DFT results

According to r2SCAN+rVV10, a shorted capacitor of tetragonal (P4mm) PbTiO3 (001) between Ni-ended NiAl(001) electrodes (16 cation planes thick, ending in TiO2 below and PbO above, CsCl-type NiAl strained to fit the film, abrupt single-domain model, polarized toward the top interface, at the interface that the polarization points away from) (remark: not checked against measurements) has an areal density of O(film)–Ni(electrode) contacts of 13.3 per nm², a shortest distance from a film oxygen atom to an electrode nickel atom of 1.87 Å, an interatomic distance averaged over O(film)···Ni(electrode) contacts of 1.87 Å, an areal density of Ti(film)–Ni(electrode) contacts of 26.6 per nm², a shortest distance from a film titanium atom to an electrode nickel atom of 2.94 Å and an interatomic distance averaged over Ti(film)···Ni(electrode) contacts of 2.94 Å.